First-principles data

We ran HSE06 hybrid DFT on rhombohedral Pt-Pd-Cu compound PtPd$_3$Cu$_3$ (R$\bar{3}$, no. 148) and found that its electronic DOS in a window of about ±0.4 eV centered on the Fermi energy is 0.570 states/eV per atom.
When Pb$_\text{In}$ in rhombohedral Cu-In compound Cu$_{17}$In$_2$ (R$\bar{3}$m, no. 166) (1 in every 4 substituted) is calculated with GGA-PBEsol, the electronic DOS in a window of about ±0.4 eV centered on the Fermi energy is 0.351 states/eV per atom.
We ran HSE06 hybrid DFT on the (0 1 0) facet of RuTiZr2N4 (P2_1/m) (4.8 Å film) and found that its E$_{vac}$ − E$_F$ is 3.07 eV.
When the (11$\bar{2}$0) face of trigonal cesium manganese bismuth chloride (CsMnBiCl$_6$) (P312, no. 149) (thickness t = 6.8 Å) is calculated with AM05, the ionisation energy is 6.26 eV.
When a neutral H interstitial in NiAuTe4 (P2/m) (24-atom cell) is calculated with HSE06 hybrid DFT, the electronic DOS in a window of about ±0.4 eV centered on the Fermi energy is 0.380 states/eV per atom.
When neutral Sn$_\text{i}$ in triclinic ZrSn$_3$SSe$_7$ (P1, no. 1) (24-atom cell, chemical potentials of the pure elements) is calculated with PET-OMat-S+D3(BJ) (machine-learned potential), the E$_{form}$ is -0.24 eV.
We ran GGA-PBEsol on tetragonal calcium tin sulfide (CaSnS$_2$) (P4/nmm, no. 129) and found that its formation enthalpy is -1.33 eV per atom.
When Cl$_\text{Se}$ (site 2 of 6) in monoclinic magnesium cadmium zinc selenide (Mg$_3$CdZn$_2$Se$_6$) (Cm, no. 8) (1 in every 18 substituted) is calculated with r2SCAN meta-GGA, the cell length a is 15.41 angstrom, the unit-cell edge length b is 4.153 angstrom, the cell length c is 9.979 angstrom, the average nearest-neighbor distance at the 4-coordinate dopant site is 2.668 angstrom and the change in average atomic volume is 0.746 %.
We ran SOGGA on tetragonal Hf-Au-Ag compound HfAuAg (P4/mmm, no. 123) and found that its calculated band gap is 0.00 eV.
We ran GGA-PBEsol on the (11$\bar{2}$0) face of trigonal In$_2$GeSTe$_2$ (P3m1, no. 156) (thickness t = 8.3 Å) and found that its electronic DOS in a window of about ±0.2 eV centered on the Fermi energy is 0.298 states/eV per atom.
When neutral V$_\text{As}$ in orthorhombic Zr$_3$Ni$_4$Sb$_2$As$_2$ (Fmm2, no. 42) (33-atom simulation cell) is calculated with r2SCAN meta-GGA, the calculated widest band gap in the vicinity of the Fermi level is 0.335 eV and the calculated HOMO-LUMO energy gap ΔE$_{HL}$ is 0.000 eV.
When rhombohedral CdAl$_4$As$_4$Se (R3m, no. 160) is calculated with N12-SX, the calculated band gap is 2.36 eV.
When neutral V$_\text{Li}$ (4-fold site) in monoclinic lithium thallium bromide (Li$_3$Tl$_2$Br$_5$) (C2/m, no. 12) (30-atom simulation cell) is calculated with HSE06 hybrid DFT, the calculated widest band gap in the vicinity of the Fermi level is 3.919 eV and the calculated HOMO-LUMO energy gap ΔE$_{HL}$ is 0.000 eV.
We ran r2SCAN meta-GGA on Sn$_\text{Cr}$ in cubic Laves phase NbCr$_2$ (1 in every 16 substituted) and found that its cell length a is 6.977 angstrom, its average nearest-neighbor distance at the 6-coordinate dopant site is 2.622 angstrom and its change in average atomic volume is 2.749 %.
When Ta substituting for Sc in CrB-type ScSi (Cmcm) (1 in 14) is calculated with GGA-PBEsol, the ΔE$_{sub}$ is 0.85 eV.
We ran r2SCAN+SOC on Y3Zn9Al2 (C2/m) and found that its electronic DOS in a window of about ±0.4 eV centered on the Fermi energy is 0.419 states/eV per atom.